formula	space group	case	theory	remark	result
baddeleyite-type HfO₂	-	hafnium–oxygen divacancy, most stable configuration of each charge state	HSE06	not checked against measurements	relaxation volume in charge state -3 with the Fermi level at the valence band maximum 6.5 Å3; V_rel (q = -3, EF = CBM) 6.3 Å3
c-Si	-	substitutional Pt atom, most stable configuration of each charge state	DD-r²SCAN	-	relaxation volume in charge state +2 with the Fermi level at the valence band maximum -0.8 Å3; V_rel (q = +2, EF = CBM) -6.2 Å3; slope of defect formation energy vs. (001) biaxial tensile strain, charge state +2, Fermi level at VBM 6 meV/%; first derivative of the defect formation energy with respect to tensile strain, [110] uniaxial stress, q = +2, Fermi level pinned at the top of the valence band 3 meV/%
Ni1 Si2	Fm3̄m, No. 225	W on the Si site	r²SCAN	the real crystal may never be dilute in its defects	defect relaxation volume (192-site supercell) 4.3 Å3; minimum interatomic distance between the defect atom and Ni 2.47 Å; Bader charge on the W point-defect atom 0.62 e
4H-SiC	P63mc	B on C's site next to interstitial F, in its lowest form at each charge	HSE06	not checked against measurements	relaxation volume in charge state +1 with the Fermi level at the valence band maximum 13.5 Å3; V_rel (q = +1, EF = CBM) 13.9 Å3; slope of defect formation energy vs. (001) biaxial tensile strain, charge state +1, Fermi level at VBM -232 meV/%; strain derivative of the defect formation energy for uniaxial stress along [100] (tensile strain positive), charge state +1, EF at the VBM, minimum over defect orientations -127 meV/%; max. dE_f/dε over orientations (uniaxial stress ∥ [100], tensile ε > 0, q = +1, EF = E_VBM) -74 meV/%
wurtzite AlN	-	N on the Al site, most stable configuration of each charge state	DD-r²SCAN	not checked against measurements	relaxation volume in charge state +1 with the Fermi level at the valence band maximum -5.7 Å3; V_rel (q = +1, EF = CBM) 1.3 Å3; slope of defect formation energy vs. (001) biaxial tensile strain, charge state +1, Fermi level at VBM 139 meV/%; strain derivative of the defect formation energy for uniaxial stress along [100] (tensile strain positive), charge state +1, EF at the VBM, minimum over defect orientations 1 meV/%; max. dE_f/dε over orientations (uniaxial stress ∥ [100], tensile ε > 0, q = +1, EF = E_VBM) 146 meV/%
Rh1 Si1	Pnma, No. 62	Si on the Rh site	r²SCAN	-	defect relaxation volume (192-site supercell) 2.0 Å3; minimum interatomic distance between the defect atom and Si 2.51 Å; off-centre displacement of the Si defect atom from its site 0.20 Å; Bader charge on the Si point-defect atom 0.22 e
HfSiO4	I41/amd	interstitial As, in the lowest form on its migration path	HSE06	a rival form or path lies close; not checked against measurements	relaxation volume in charge state -1 with the Fermi level at the valence band maximum 17.7 Å3; V_rel (q = -1, EF = CBM) 13.8 Å3
fluorite CaF₂	-	interstitial As, ground-state configuration along the migration path	DD-r²SCAN	a rival form or path lies close; not checked against measurements	relaxation volume in charge state -1 with the Fermi level at the valence band maximum 37.3 Å3; V_rel (q = -1, EF = CBM) 26.0 Å3
PtAl2	Fm-3m	interstitial Pt	r²SCAN	-	defect relaxation volume (192-site supercell) 5.6 Å3; minimum interatomic distance between the defect atom and Al 2.66 Å; Bader charge on the Pt point-defect atom -1.75 e
alpha-quartz SiO2	P3221	C on O's site next to interstitial H, in its lowest form at each charge	HSE06	not checked against measurements	relaxation volume in charge state +1 with the Fermi level at the valence band maximum 4.4 Å3; V_rel (q = +1, EF = CBM) 21.3 Å3; slope of defect formation energy vs. (001) biaxial tensile strain, charge state +1, Fermi level at VBM -11 meV/%; strain derivative of the defect formation energy for uniaxial stress along [100] (tensile strain positive), charge state +1, EF at the VBM, minimum over defect orientations -23 meV/%; max. dE_f/dε over orientations (uniaxial stress ∥ [100], tensile ε > 0, q = +1, EF = E_VBM) 12 meV/%
cubic Sc2O3	Ia-3	N on O's site, in its lowest form at each charge	HSE06	not checked against measurements	relaxation volume in charge state -1 with the Fermi level at the valence band maximum 3.2 Å3; V_rel (q = -1, EF = CBM) 1.9 Å3; minimum dE_f/dε over defect orientations for biaxial tensile strain in the (001) plane, q = -1, EF at the VBM -46 meV/%; biaxial strain coefficient of the defect formation energy ((001) plane, tensile positive), highest value over all orientations, charge state -1, Fermi energy at the valence-band edge -37 meV/%; strain derivative of the defect formation energy for uniaxial stress along [110] (tensile strain positive), charge state -1, EF at the VBM, minimum over defect orientations -24 meV/%; max. dE_f/dε over orientations (uniaxial stress ∥ [110], tensile ε > 0, q = -1, EF = E_VBM) -8 meV/%
wurtzite ZnO	-	defect pair of In on the Zn site and a vacancy on the Zn sublattice, ground-state configuration along the migration path	GGA-PBEsol	a rival form or path lies close; not checked against measurements	relaxation volume in charge state -1 with the Fermi level at the valence band maximum 3.7 Å3; V_rel (q = -1, EF = CBM) 2.1 Å3